Computed values

A Si dangling bond (backed by three Si, a centre of the Pb family) near the interface of SiO$_{2}$ on (001)-oriented Si (0.9 Å into the Si from interface 1, total charge 0, reaction: Si-F + H2O → Si-OH + HF) was studied in RPBE (remark: one path at one site in one model; the reactants have a lower arrangement; not checked against measurements), where its initial-state energy E$_{IS}$ referenced to the isolated neutral passivated dangling bond and H$_{2}$O(g) equals 0.97 eV. Within HISS, Si_2O≡Si dangling bond near the Si(001)/Al$_{2}$O$_{3}$ interface (0.6 Å into the Si from interface 2, the lower (001) face of Si against Al2O3, total charge 0, reaction: Si-H + H2O → Si-OH + H2) (remark: one path at one site in one model; not checked against measurements) is found to have an initial-state energy E$_{IS}$ referenced to the isolated neutral passivated dangling bond and H$_{2}$O(g) of -0.73 eV, an E(TS) w.r.t. isolated passivated site (q = 0) + gas-phase H$_{2}$O of 0.84 eV and an energy of the final state with respect to the neutral passivated site alone and a free H$_{2}$O molecule of -0.97 eV. a Si dangling bond bonded to three C atoms near the interface between nitrided SiO$_{2}$ and the polar faces of 4H-SiC (0.7 Å into the 4H-SiC from interface 1, the Si face, (0001), of 4H-SiC against nitrided SiO2, total charge 0, reaction: Si-F + H2O → Si-OH + HF) was studied in HISS (remark: one path at one site in one model; an end point may not be fully relaxed; the path dips below its start; not checked against measurements), where its initial-state energy E$_{IS}$ referenced to the isolated neutral passivated dangling bond and H$_{2}$O(g) equals 0.51 eV. Within RPBE, a Ge dangling bond (backed by three Ge) near the interface of GeO2 on Ge(001) (1.5 Å into the Ge from interface 2, total charge 0, reaction: Ge-H + H2O → Ge-OH + H2) (remark: one path at one site in one model; not checked against measurements) is found to have an initial-state energy E$_{IS}$ referenced to the isolated neutral passivated dangling bond and H$_{2}$O(g) of 0.41 eV and an E(TS) w.r.t. isolated passivated site (q = 0) + gas-phase H$_{2}$O of 2.10 eV. Within r2SCAN, a threefold-coordinated Ge with a dangling bond, bonded to two Ge and one Si, near the interface of SiO$_{2}$ on strain-relaxed Si$_{0.25}$Ge$_{0.75}$(001) (0.5 Å into the Si0.25Ge0.75 from interface 2, total charge 0, reaction: Ge-H + H2O → Ge-OH + H2) (remark: one path at one site in one model; not checked against measurements) is found to have an initial-state energy E$_{IS}$ referenced to the isolated neutral passivated dangling bond and H$_{2}$O(g) of -0.29 eV and an E(TS) w.r.t. isolated passivated site (q = 0) + gas-phase H$_{2}$O of 1.79 eV.